TiNi₁₂Ga₃ [P4/mmm] | r2SCAN | net magnetic moment μ: 0.17 Bohr magnetons per atom
YB₅O₉ [P2₁/c] | r²SCAN shifted to the HSE06 gap | index of refraction at 5° to the a-axis for a wavelength of 589 nm: 1.69 | refractive index n_b at 589 nm: 1.70 | refractive index at 589 nm for light polarized nearly perpendicular to the ab plane: 1.71
Pb₃(PO₄)₂ [C2/c] | r2SCAN | m_e*: 0.72 mₑ
Cs₃Rb₂PuO₆ [C2/m] | r2SCAN | V/N: 22.0 Å3/atom
BaFe2(PO4)2 [P1] | r²SCAN+U | heat of formation: -2.53 eV per atom
Ce₂OSBr₂ [Pmc2₁] | r²SCAN+rVV10 shifted to the HSE06 gap | calculated absorption onset relative to the band gap: 0.01 eV | direct-transition absorption onset at α = 10 × 10⁴ cm⁻¹: 5.32 eV | α at 589 nm (direct transitions only): 0.00 per μm | ideal solar cell efficiency for a 0.5 μm thick absorber with direct absorption only: 8.9 %
CsCuZnF₆ [P312] | r²SCAN shifted to the HSE06 gap | long-wavelength limit of the optical refractive index n_∞: 1.53 | ion-clamped dielectric constant: 2.33 | index of refraction n for 589 nm light: 1.56 | optical anisotropy Δn in the long-wavelength limit: 0.033 | birefringence (λ = 589 nm): 0.041 | V_d: 23
PbAcCuS₃ [P2₁/m] | r²SCAN+rVV10 | V/N: 25.0 Å3/atom
CuInZrTe₂Se [Cmcm] | r²SCAN+rVV10 | N(E_F): 0.009 per eV per atom
Pb10O4(BO3)3I3 [Cc] | r2SCAN | m_e*: 0.50 mₑ
InGaUCl₆ [P-31c] | r²SCAN+U | EFG V_zz (In): 0.94 ×10²¹ V/m² | η_Q(In): 0.00 | abs(C_Q) for In: 17.6 MHz | highest In NQR frequency: 2.94 MHz | EFG V_zz (Ga): 0.76 ×10²¹ V/m² | η_Q(Ga): 0.00
Rb₂HfS₄ [Pbca] | r²SCAN+rVV10 shifted to the HSE06 gap | RI at 589 nm (along a): 2.37 | refractive index n_b at 589 nm: 2.27 | refractive index along the c axis at 589 nm: 2.18
C₂₀H₁₄ClNO₃ [P-1] | r²SCAN+rVV10 | EFG V_zz (N): -7.53 ×10²¹ V/m² | η_Q(N): 0.24 | abs(C_Q) for N: 3.72 MHz | highest N NQR frequency: 3.01 MHz | EFG V_zz (Cl): 34.6 ×10²¹ V/m² | η_Q(Cl): 0.12
ZrTi₅Ru₆ [Immm] | r2SCAN | lightness (L*): 81 | CIELAB a* (+ red, − green): 1 | b* (CIELAB color): -2 | CIE 1976 a,b chroma: 2
K₃NaTc₂O₈ [C2/m] | HSE06 | calculated E_gap: 1.57 eV
ScHf₅Si₄ [P4/m] | r2SCAN | elastic stiffness C11: 292 GPa | elastic stiffness C12: 57.9 GPa | elastic stiffness C13: 90.4 GPa | elastic stiffness C33: 209 GPa | elastic stiffness C44: 120 GPa | elastic stiffness C66: 90.7 GPa
Na4H2O [Pbam] | r2SCAN | heat of formation: -0.70 eV per atom
Mn2O3Br [Pnma] | r²SCAN+U | m_e*: 2.00 mₑ
LaMg₂Au₂Sn₂ [R-3m] | r2SCAN | calculated E_gap: 0.00 eV
Pd₃PtCu₄ [P4/mmm] | r2SCAN | worst-axis resistivity scaling figure of merit ρ_0 × λ: 13.1 ×10⁻¹⁶ Ω m²
CeSb [Fm-3m] | r²SCAN+rVV10 | Ce 5d PDOS at E_F (states/eV/Ce atom): 0.021 | Ce 4f PDOS at E_F (states/eV/Ce atom): 0.87 | Sb 5s PDOS at E_F (states/eV/Sb atom): 0.00 | Sb 5p PDOS at E_F (states/eV/Sb atom): 0.008
Sc₂Rh₅B₂As [P4/mbm] | r2SCAN | average imaginary part of the interband relative permittivity (800–2500 nm): 27
Sc4PdCu2Ag [R-3m] | r2SCAN | heat of formation: -0.42 eV per atom
SrRh₂B₂ [Fddd] | r2SCAN | shear modulus G: 62.9 GPa | Young's modulus: 166 GPa | negative ratio of transverse to axial strain: 0.32 | mass density: 6.94 g/cm3 | K: 151 GPa | A_U: 0.58
Sr₄Pt [Pm-3m] | r2SCAN | spectral position of the reflectivity minimum: 440 nm | reflectivity at the dip wavelength: 26 %
MnCu₆Zn₂ [C2/m] | r2SCAN | V/N: 12.2 Å3/atom
Hf₃ZrN [Cm] | r2SCAN | heat of formation: -0.81 eV per atom
C₁₃H₁₄N₂O₆S [P-1] | r²SCAN+rVV10 | C 2p PDOS per atom integrated over occupied states: 2.7 | occupied C 2p band center relative to the valence band maximum: -4.96 eV | H 1s PDOS per atom integrated over occupied states: 0.6 | occupied H 1s band center relative to the valence band maximum: -6.81 eV | O 2p PDOS per atom integrated over occupied states: 4.8 | occupied O 2p band center relative to the valence band maximum: -3.48 eV
VMo5Al2 [P-4m2] | r2SCAN (remark: metallic, and in good metals electrons carry most of the heat) | electronic contribution to the thermal conductivity at room temperature (Wiedemann–Franz law): 26 W/m-K | Pugh's ductility index (B/G): 1.81 | longitudinal wave velocity: 6.97 km s⁻¹ | transverse acoustic velocity: 3.93 km s⁻¹ | average acoustic velocity: 4.37 km s⁻¹ | Debye temp.: 529 K | κ_L,min: 1.4 W/m-K
RhVO4 [Pnc2] | r2SCAN | Pugh's ductility index (B/G): 2.46 | longitudinal wave velocity: 7.48 km s⁻¹ | transverse acoustic velocity: 3.84 km s⁻¹ | average acoustic velocity: 4.30 km s⁻¹ | Debye temp.: 593 K | κ_L,min: 1.8 W/m-K
SrMgGa [C2/m] | r2SCAN | ε_1 at 633 nm: -6.3 | imaginary relative permittivity (2nk) at 633 nm: 19
ordered In₁.₅Al₀.₅F₃ [Fm-3m] | r²SCAN shifted to the HSE06 gap | direct-transition absorption onset at α = 10 × 10⁴ cm⁻¹: 3.48 eV | α at 589 nm (direct transitions only): 0.00 per μm | ideal solar cell efficiency for a 0.5 μm thick absorber with direct absorption only: 1.9 %